Computed values

PBE0-D3(BJ) gives gaseous YI a d_Y-I (central atom-ligand bond) of 2.771 Å, an IAO atomic charge at the Y centre of 0.33 e and a Bader partial charge on the Y centre of 0.68 e.
ωB97X-D3(BJ) predicts that gaseous YI3 (name: yttrium triiodide) has an Y(center)–I(ligand) distance of 2.755 Å and an I–Y–I interatomic angle of 120 degrees.